DFT results

tetragonal Rb2KNbO8 (I-42m) by DFT-r2SCAN -> V/N 16.0 A^3/atom
4H-SiC, started as P63mc by SevenNet-l3i5+D3(BJ) (machine-learned potential) -> formation energy from the elements -0.31 eV/atom; vs experimental value: formation enthalpy = -66.6 kJ/mol, or -0.345 eV/atom (4H)
monoclinic La2Cl3Br3 (Pm), +1.8% shear strain between [010] and [001] by DFT-PBEsol -> average nearest-neighbor distance ⟨dNN⟩ 2.956 Å, shortest bond length from Br to its first coordination sphere 3.034 Å, maximum distance from Br to its first-shell neighbors 3.691 Å
orthorhombic Pb2SnTiS6 (Amm2), at 2 GPa by AM05 -> V/N 23.1 A^3/atom
Ag (Fm-3m) by r2SCAN+D3(BJ) -> C44 52.24 GPa, Poisson's ratio (Voigt–Reuss–Hill average) 0.366, polycrystalline P-wave velocity 3.882 km s⁻¹, shear sound speed (polycrystalline) 1.785 km s⁻¹, ΘD (elastic) 233.3 K; vs experimental value: C44 = 46.12 GPa (single crystal, 293 K, adiabatic), Poisson's ratio = 0.367 (fcc), longitudinal speed of sound = 3.65 km/s (isotropic), transverse speed of sound = 1.61 km/s (isotropic), Debye temperature = 216 K (from elastic constants, from sound velocities)
orthorhombic YScGaN3 (Imm2), +3% biaxial strain in the (001) plane by DFT-PBEsol -> calculated minimum vertical band gap 1.563 eV
trigonal PbSiCSn (P3m1) by DFT-PBE -> formation energy from the elements 0.63 eV/atom
rhombohedral In3GaO6 (R32) by SevenNet-0+D3(BJ) (machine-learned potential) -> total-energy difference E − E(ordered R3) 17.50 meV/atom
trigonal Mg6S5Se (P3m1), +2% biaxial strain in the (10-10) plane, other dimensions held by DFT-PBEsol -> average nearest-neighbor distance ⟨dNN⟩ 2.488 Å, shortest bond length from Se to its first coordination sphere 2.551 Å, maximum distance from Se to its first-shell neighbors 2.615 Å
hexagonal Co2RhNiP2 (P-62m), at 15 GPa by DFT-PBE -> relative change in volume ΔV/V0 -6.258 %
Cu3Au-type MnPt3 by DFT-r2SCAN -> magnetic moment 1.16 μB per atom; vs experimental value: saturation moment per atom = 1.03 μB (Cu3Au type, 77 K)
AlAs, +1% biaxial strain in the (001) plane, other dimensions held by WC -> hole effective mass mh* harmonically averaged over directions 0.220 m_e, E_strain 2.220 meV/atom, mean in-plane stress σ∥ (positive = tensile) 1.565 GPa
trigonal Ta2Zr4CN5 (P3m1), on the lattice of Ta2Mo4CN5 by DFT-PBEsol -> DOS within ~0.4 eV of EF 0.436 states/eV per atom
BiSbS3, sheet, -1.6% biaxial strain in its plane by MACE-MPA-0 (machine-learned potential) -> E_strain 3.441 meV/atom, mean in-plane 2D stress (positive = tensile) -1.270 N/m
Mo3TaS8 (P-6m2) by PBEsol+D3(BJ)-ATM -> V/N 16.8 A^3/atom
trigonal TiO2 (P3121), +1% uniaxial strain along [0001] by DFT-HSE06 -> calculated electronic band gap 4.87 eV; vs experimental value: unstrained TiO2 (phase not stated): band gap = 2.9 eV
orthorhombic MoAg (Cmmm), -1% uniaxial strain along [001] by DFT-PBEsol -> DOS within ~0.2 eV of EF 0.729 states/eV per atom
cubic Pb2NiWO6 (Fm-3m), +1% uniaxial strain along [001] by DFT-PBEsol (remark: doubtful) -> hole effective mass mh* harmonically averaged over directions 0.714 m_e
CuPt-ordered GaAlAs2, +1.5% uniaxial strain along [0001], other dimensions held by PBEsol0 (remark: doubtful: the k-mesh, or the interpolation on it, may be too coarse) -> calculated minimum vertical band gap 2.197 eV
cubic Cs2PdF6 (Fm-3m), +2% uniaxial strain along [111], other dimensions held by DFT-r2SCAN -> axial stress under uniaxial loading (tensile positive) 0.518 GPa
HgZn4S4Se (R3m) by MACE-MPA-0 (machine-learned potential) (remark: without LO-TO splitting) -> highest Γ-point phonon frequency 310 cm-1
tetragonal CaIn2Si2 (P4mm), +3% biaxial strain in the (001) plane, other dimensions held by PBE+D3 (remark: doubtful) -> DOS within ~0.2 eV of EF 0.218 states/eV per atom
2H-MoTe2 (P63/mmc), -1.5% biaxial strain in the (0001) plane by optB88-vdW (remark: doubtful) -> hole effective mass mh* harmonically averaged over directions 0.833 m_e
SmPtSi3 (I4mm), -1.5% biaxial strain in the (001) plane by DFT-PBE -> strain component in the direction normal to (001) 1.352 %